Computed values

- hexagonal HfMoN2 (No. 187), neutral vacancy on the nitrogen sublattice (next to 2 Hf and 3 Mo), 32-atom cell, from the pure elements: PET-MAD-S 1.6 (machine-learned potential) E_f 1.77 eV
- (0 1 0) monoclinic Nb2Se3 surface (No. 11), 5.2 Å film: DFT (LDA) ionization energy 5.02 eV
- (0001) trigonal tellurium surface (No. 152), 6.0 Å film: r2SCAN+rVV10 electron affinity χ 4.87 eV; vs lab value: Te (P3121): electron affinity 4.6 eV
- InAlNSb (R3m): DFT (LDA) mean atomic volume 20.8 Å³/atom
- rhombohedral Sb2SeTe2 (No. 160), sheet, 3 layers: LAK (remark: doubtful) electron affinity χ 3.81 eV
- cubic Bi2Ge2O7 (No. 227): rSCAN computed E_gap 2.55 eV
- triclinic Ga4Al2AsP5 (No. 1): PBEsol+D3 mean atomic volume 20.7 Å³/atom
- MgZr (R-3m), (11-20) surface, 6.1 Å film: DFT (LDA) density of electronic states g(E) within roughly 0.2 eV on either side of the Fermi level 1.212 states/eV per atom
- (0 1 0) orthorhombic PtNiGeSi surface (No. 26), 18.0 Å film: revPBE electron work function 4.42 eV
- monoclinic Sn3S2Se4 (No. 12), sheet, 2 layers: DFT (LDA) electron affinity χ 5.42 eV
- hcp Re (P63/mmc), neutral Re interstitial, 48-atom cell: DFT-PBEsol density of electronic states g(E) within roughly 0.4 eV on either side of the Fermi level 0.732 states/eV per atom
- (1 0 1) tetragonal Ti4NbRu5 surface (No. 83), 8.4 Å film: DFT-PBEsol electron work function 3.82 eV
- rhombohedral ordered Ge0.75Si0.25 (No. 160), neutral interstitial germanium, 28-atom cell, Ge-rich: DFT-PBEsol E_f 3.34 eV
- tetragonal ordered Hf0.25Zr0.75O2 (No. 111), neutral vacancy on the zirconium sublattice (site 2 of 2), 24-atom cell: DFT-PBE average outward displacement of the defect's nearest neighbors 0.106 Å, maximum host-atom displacement 0.203 Å
- (1 0 0) orthorhombic ordered In0.4Al0.6As surface (No. 44), 4.1 Å film: PET-OMAD-S+D3(BJ) (machine-learned potential) specific surface energy 0.82 J/m2
- orthorhombic LiTaO3 (lithium tantalate) (No. 63): DFT-PBEsol unit-cell parameter a 6.589 Å, length of lattice vector b 7.528 Å, lattice parameter c 5.635 Å, ρ 5.606 g/cm3, average nearest-neighbor distance 1.903 Å, shortest interatomic distance 1.795 Å; vs lab value: LiTaO3 (R3c): density 7450 kg/m³, or 7.45 g/cm³ (single crystal, trigonal 3m)